First-principles data

According to r2SCAN with HSE06 band edges, interstitial N in HfZrO4 [Cmmm] (remark: a lower state may be missing; the host's gap may be too narrow) has a transition level above valence band (+3/+2) of 1.31 eV, a transition level below conduction band (+3/+2) of 3.98 eV, a transition level above valence band (-1/-3) of 3.31 eV and a transition level below conduction band (-1/-3) of 1.99 eV.

According to HSE06, a Zn_As center in monoclinic As2Se3 [#14] (4e site, 3-fold Se coordination, ⟨d⟩ = 2.42 Å) (remark: a charge may not be stable; not checked against measurements) has a transition level above valence band (+1/-1) of 0.59 eV and a transition level below conduction band (+1/-1) of 1.47 eV.

According to dielectric-dependent range-separated hybrid r2SCAN, an adatom of Ti on free-standing monolayer 1T-PtS2 (remark: the same atoms are lower as another defect; one charge is never the lowest in HSE06 (negative U); such values missed their lab check) has a transition level above valence band (+1/0) of 0.75 eV, a transition level below conduction band (+1/0) of 2.41 eV and a transition level relative to the vacuum level (+1/0) of -6.52 eV.

According to HSE06, the Mg adatom defect in free-standing monolayer h-BN (remark: such values missed their lab check) has a transition level above valence band (+1/0) of 1.13 eV and a transition level relative to the vacuum level (+1/0) of -5.44 eV.

At the DD-RSH-CAM + a hydrogenic model with r2SCAN's band mass level, a Si_i center in GaInZnO4 [#160] (remark: a lower state may be missing; a less sure level; the host's gap may be too wide; this method missed its lab check) shows a transition level above valence band (+2/+1) of 4.36 eV, a transition level below conduction band (+2/+1) of 0.11 eV, a transition level above valence band (+1/0) of 4.44 eV and a transition level below conduction band (+1/0) of 0.03 eV.

At the HSE06 level, the V_W–Vac_S defect complex in free-standing monolayer 2H-WS2 (remark: such values missed their lab check) shows a transition level above valence band (-1/-2) of 2.60 eV, a transition level below conduction band (-1/-2) of -0.24 eV and a transition level relative to the vacuum level (-1/-2) of -3.51 eV.

At the r2SCAN+rVV10 with spin–orbit coupling level, an adatom of O on free-standing monolayer ZrNCl (β) (remark: the same atoms are lower as another defect; such values missed their lab check) shows a transition level above valence band (0/-2) of 2.23 eV, a transition level below conduction band (0/-2) of -0.04 eV and a transition level relative to the vacuum level (0/-2) of -4.71 eV.

According to G0W0 from r2SCAN + r2SCAN relaxation energies, a C_Si center in Si2ON2 [#36] (remark: an unsure finite-size correction; the host's gap may be too narrow; the carriers probably lie mostly on the host's atoms; not converged with the cell's size; not checked against measurements) has a transition level above valence band (0/-2) of 5.91 eV.

According to DD-r2SCAN, the (V_Si + F_i) complex in Si (most stable configuration of each charge state) has a transition level above valence band (+1/0) of 0.33 eV, a pressure coefficient of the transition level's height above the valence band (+1/0) of -38 meV/GPa and a pressure coefficient of the transition level's depth below the conduction band (+1/0) of 21 meV/GPa.

At the HISS level, an Ag_i center in GaN (net spin moment: 1 μB for charge +2, 0 μB for charge +1) (remark: this method missed its lab check) shows a transition level above valence band (+2/+1) of 0.58 eV and a transition level below conduction band (+2/+1) of 3.48 eV.

At the HISS level, a Ge_N center in β-Si3N4 (N sublattice position coordinated by 3 Si atoms, mean separation 1.73 Å, total spin magnetization 1 μB (charge state +2), 0 μB (charge state +1)) (remark: one charge is never the lowest (negative U); this method missed its lab check) shows a transition level above valence band (+2/+1) of 0.62 eV and a transition level below conduction band (+2/+1) of 6.00 eV.

At the HSE06 level, Au substituting for S in free-standing monolayer 1T-SnS2 (remark: such values missed their lab check) shows a transition level above valence band (+1/0) of 1.99 eV, a transition level below conduction band (+1/0) of 0.54 eV and a transition level relative to the vacuum level (+1/0) of -5.45 eV.

At the DD-PBE0 on r2SCAN geometries level, an interstitial Mo impurity in hydrogenated silicon nitride dielectric (amorphous SiN:H, [H] = 20 at.%) (averaged over cells with only the lowest-energy site of each counted) (remark: not checked against measurements; the glass is a bond-switching model; the guest binds to a flaw of the glass in some cells) shows a transition level above valence band (+3/+2) of 1.88 eV.

At the HISS level, C on Si's site in alpha-quartz SiO2 [P3221] (net spin 1 μB at charge -1 and 0 μB at charge -2) (remark: it has rearranged away from the named sites; one charge is never the lowest (negative U); the same atoms are lower as another defect; this method missed its lab check) shows a transition level above valence band (-1/-2) of 8.22 eV and a transition level below conduction band (-1/-2) of 0.75 eV.

At the DD-RSH-CAM level, a F_As center in zincblende BAs shows a transition level above valence band (+1/0) of 0.54 eV, a transition level below conduction band (+1/0) of 1.25 eV, a transition level above valence band (0/-1) of 1.31 eV and a transition level below conduction band (0/-1) of 0.49 eV.

At the HSE06 level, a Si_i center in B-Ta2O5 [#15] (remark: a lower state may be missing; the host's gap is unsure; this method missed its lab check) shows a transition level above valence band (+4/+3) of 3.98 eV and a transition level below conduction band (+4/+3) of 0.78 eV.

At the DD-r2SCAN level, a Mg_Ga center in beta-Ga2O3 [#12] (most stable configuration of each charge state) (remark: not checked against measurements) shows a transition level above valence band (+1/0) of 1.05 eV, a pressure coefficient of the transition level's height above the valence band (+1/0) of -10 meV/GPa and a pressure coefficient of the transition level's depth below the conduction band (+1/0) of 55 meV/GPa.

According to DD-RSH-CAM, Al on Nb's site in B-Nb2O5 [C2/c] (remark: a charge may not be stable) has a transition level above valence band (0/-1) of 1.81 eV, a transition level below conduction band (0/-1) of 3.16 eV, a transition level above valence band (-1/-2) of 2.02 eV and a transition level below conduction band (-1/-2) of 2.95 eV.

At the HSE06 on r2SCAN geometries level, an Mg atom inserted into amorphous Si2N2O (averaged over cells with only the lowest-energy site of each counted) (remark: not checked against measurements; a learned potential made the glass; the guest binds to a flaw of the glass in some cells) shows a transition level above valence band (+2/0) of 2.05 eV.

At the r2SCAN level, N on O's site in amorphous Ga-Zn oxide (Ga:Zn = 2:1) (at an O site originally bonded to Ga at 1.84 Å, Ga at 1.86 Å, Ga at 1.87 Å) (remark: a learned potential made the glass; not checked against measurements, and a related check on crystals missed; one site in one model) shows a transition level above valence band (+1/-1) of 0.75 eV.

At the HSE06 level, an In_Hf center in monoclinic HfO2 [#14] (net spin moment: 1 μB for charge 0, 0 μB for charge -1) (remark: the same atoms are lower as another defect) shows a transition level above valence band (0/-1) of 0.59 eV and a transition level below conduction band (0/-1) of 5.13 eV.

According to rev-vdW-DF2, F_S substitutional impurity in unsupported Janus monolayer WSSe with 2H structure (remark: such values missed their lab check) has a transition level above valence band (+1/0) of 0.90 eV, a transition level below conduction band (+1/0) of 0.85 eV, a transition level relative to the vacuum level (+1/0) of -4.74 eV, a transition level above valence band (0/-1) of 1.67 eV, a transition level below conduction band (0/-1) of 0.07 eV and a transition level relative to the vacuum level (0/-1) of -3.97 eV.

According to r2SCAN+rVV10 with HSE06 band edges, a Co_i center in AlSb (remark: a lower state may be missing; spin-orbit coupling matters here, and is left out; less sure for a partly filled d or f shell) has a transition level above valence band (+1/0) of 1.21 eV and a transition level below conduction band (+1/0) of 0.55 eV.

According to HSE06, an Au_Ge center in Ge (net spin moment: 1 μB for charge 0, 0 μB for charge -1) (remark: the spin is unsure) has a transition level above valence band (0/-1) of 0.22 eV and a transition level below conduction band (0/-1) of 0.57 eV. Experimentally, Ge (Fd-3m) has a defect level above the valence band of 0.16 eV (for Au, acceptor, first of three levels) and a defect level below the conduction band of 0.04 eV (for Au, acceptor, substitutional).

At the HSE06 level, S replacing one P atom in isolated phosphorene (remark: such values missed their lab check) shows a transition level above valence band (+1/0) of 0.31 eV, a transition level below conduction band (+1/0) of 1.28 eV and a transition level relative to the vacuum level (+1/0) of -5.15 eV.

According to DD-RSH-CAM, a Ca_Zr center in tetragonal ZrO2 has a transition level above valence band (0/-2) of 2.08 eV and a transition level below conduction band (0/-2) of 4.59 eV.

At the DD-RSH-CAM level, a P_Mo center in 2H-MoS2 [#194] (remark: a less sure level; this method missed its lab check) shows a transition level above valence band (0/-1) of 0.32 eV and a transition level below conduction band (0/-1) of 1.15 eV.

At the DD-RSH-CAM level, a W_i center in ordered Ga0.125Al0.875N [#8] (ordered alloy) (remark: a lower state may be missing; spin-orbit coupling matters here, and is left out; less sure for a partly filled d or f shell; an unsure finite-size correction; this method missed its lab check) shows a transition level above valence band (+6/+5) of 0.33 eV and a transition level below conduction band (+6/+5) of 5.66 eV.

At the r2SCAN+rVV10 with spin–orbit coupling level, an adatom of S on free-standing monolayer SnS (puckered) (remark: one charge is never the lowest in HSE06 (negative U); such values missed their lab check) shows a transition level above valence band (-1/-2) of 1.54 eV, a transition level below conduction band (-1/-2) of 0.25 eV and a transition level relative to the vacuum level (-1/-2) of -3.42 eV.

At the DD-RSH-CAM level, an As_Pb center in TiZrPb2O6 [#160] (lattice site of multiplicity 3 and Wyckoff letter a, bonded to 9 O, bond lengths averaging 2.77 Å) (remark: this method missed its lab check) shows a transition level above valence band (+3/+1) of 0.84 eV, a transition level below conduction band (+3/+1) of 3.54 eV, a transition level above valence band (+1/0) of 3.24 eV and a transition level below conduction band (+1/0) of 1.14 eV.

According to r2SCAN+rVV10 on r2SCAN geometries, Ga dissolved interstitially in a-SiCN:H with 39% H (averaged over cells with only the lowest-energy site of each counted) (remark: not checked against measurements; the glass is a bond-switching model) has a transition level above valence band (+1/0) of 2.01 eV.

According to r2SCAN+rVV10 on r2SCAN geometries, an extra Al atom in organosilicate glass (SiCOH) with CH2 as a quarter of its bridges (mean over cells' lowest sites) (remark: not checked against measurements; the glass is a bond-switching model) has a transition level above valence band (+3/+1) of 0.24 eV and a transition level above valence band (+1/0) of 3.84 eV.